{"formula": "RuNiCu", "sg": "P4mm", "xc": "r2SCAN", "lowest ω_opt(Γ) (< 0 if imaginary) [cm⁻¹]": 86.96}
{"formula": "tetragonal SrCuO2", "xc": "PBEsol", "lowest ω_opt(Γ) (< 0 if imaginary) [cm⁻¹]": 147.1}
{"formula": "In7P4As3", "sg": "R3m", "xc": "PET-OMAD-S (machine-learned potential)", "lowest ω_opt(Γ) (< 0 if imaginary) [cm⁻¹]": 26.50}
{"formula": "Ga4Al2NSb5", "sg": "P3m1", "xc": "PBEsol", "lowest ω_opt(Γ) (< 0 if imaginary) [cm⁻¹]": -91.46}